DFT results

Within r²SCAN, Ca2EuSbO6 (space group R3, rhombohedral) (remark: the magnetic order is undecided) is found to have a largest atomic magnetic moment of 5.91 μB, a μ0M of 0.51 T and an energy by which FM order is favored over the best competing order of 1 meV per magnetic atom.

NaBeP (space group Pnma, orthorhombic) was studied in r²SCAN+rVV10, where its formation energy from the elements equals -0.46 eV/atom.

Within r²SCAN, MgAlSi (space group Pnma, orthorhombic) is found to have a magnetization M of 0.00 Bohr magnetons per atom.

NaAu3Te2 (space group P-3m1, trigonal) was studied in HSE06, where its calculated band gap equals 1.27 eV.